DFT results

We ran scalar-relativistic PBE0 on the Sb + Os system (two neutral atoms in free space) (lowest electronic state found, classical scattering by the repulsive part of the potential, by centre-of-mass energy) (remark: not checked against measurements) and found that its momentum-transfer cross section (at 100 eV) is 5.66 Å², its momentum-transfer cross section (at 300 eV) is 3.71 Å², its momentum-transfer cross section (at 1000 eV) is 2.14 Å² and its momentum-transfer cross section (at 3000 eV) is 1.20 Å².

When the Y + Ir system (two neutral atoms in free space) (lowest electronic state found, classical scattering by the repulsive part of the potential, by centre-of-mass energy) is calculated with scalar-relativistic PBE0 (remark: not checked against measurements), the momentum-transfer cross section (at 100 eV) is 4.80 Å², the momentum-transfer cross section (at 300 eV) is 3.26 Å², the momentum-transfer cross section (at 1000 eV) is 1.93 Å² and the momentum-transfer cross section (at 3000 eV) is 1.07 Å².